Simulation summary

r2SCAN, Reuss's bound at 300 K run on Zr-Fe-Al compound ZrFe4Al (F-43m, no. 216) finished: r2SCAN Reuss-averaged bulk modulus at 300 K = 113.3 GPa
r2SCAN, Reuss's bound at 300 K run on Ca-Sc-Pd compound CaScPd2 (P4/mmm, no. 123) finished: r2SCAN Reuss-averaged bulk modulus at 300 K = 73.9 GPa